Simulation summary

rutile-type SiO2 (110) (thickness t = 8.9 Å) was studied in HSE06@PBE, where its electron affinity equals 3.56 eV. Experimentally, SiO2 (amorphous) has an electron affinity of 0.9 eV (298 K).